DFT results

(1̄11) surface of β-ZrF₄, reaction Zr(acac)4* → Zr vacancy + Zr(acac)4(g) at a top Zr atom (originally bonded to 6 F), 1.80 nm² cell by r²SCAN+rVV10 (remark: not checked against measurements; a state may be metastable) → etch product desorption energy 2.67 eV
NiCl₂(101̄4) surface with one added formula unit of NiCl₂, reaction Ni(CH3)* + Cl* → NiCl(CH3)(g) at the added Ni atom (originally bonded to 4 Cl), 1.44 nm² cell by HSE06-D3(BJ)//r²SCAN+rVV10 (remark: not checked against measurements; another spin state is close in energy) → etch product desorption energy 0.97 eV
fluorinated α-Al2O3(0001), with 10.2 F per nm², reaction AlI* + 2 F* → Al vacancy + AlF2I(g) at a top Al atom (originally bonded to 3 F and 3 O), in a rebuilt form of the surface, 1.37 nm² cell by r²SCAN+rVV10 (remark: not checked against measurements; the starting site has a lower form; the surface has many rebuilt forms, and lower ones may exist) → etch product desorption energy 4.78 eV
bare TiO₂ anatase (101), reaction Ti(OCH3)4* + 4 H* (on O) → Ti vacancy holding 4 H + Ti(OCH3)4(g) at a top Ti atom (originally bonded to 5 O), 1.55 nm² cell by HSE06-D3(BJ)//r²SCAN+rVV10 (remark: not checked against measurements; a state may be metastable) → etch product desorption energy 2.77 eV
Cu(111) (one adatom), reaction CuCl(PEt3)* → CuCl(PEt3)(g) at the added Cu atom (originally bonded to 3 Cu), 1.37 nm² cell by r²SCAN+rVV10 (remark: not checked against measurements) → etch product desorption energy 2.31 eV
a-HfO₂ with an areal fluorine density of 6.7×10¹⁴ cm⁻², reaction Hf(acac)* + 3 F* → Hf vacancy + HfF3(acac)(g) at a top Hf atom (originally bonded to 5 F and 1 O), 1.19 nm² cell by r²SCAN+rVV10 (remark: not checked against measurements; a state may be metastable; one patch of a glass that a learned potential made; the surface is metastable, as it has a lower form) → etch product desorption energy 4.46 eV
Co(0001) with an adatom, reaction CoCl2(NH3)* → CoCl2(NH3)(g) at the added Co atom (originally bonded to 3 Co), 1.31 nm² cell by rev-vdW-DF2//r²SCAN+rVV10 (remark: not checked against measurements; a state may be metastable) → etch product desorption energy 3.00 eV
GaF3(01-12) at its fivefold site, reaction Ga(C2H5)* + 2 F* → Ga vacancy + GaF2(C2H5)(g) at a top Ga atom (originally bonded to 5 F), 2.01 nm² cell by ωB97M-V//r²SCAN+rVV10 (remark: not checked against measurements; a state may be metastable) → etch product desorption energy 3.71 eV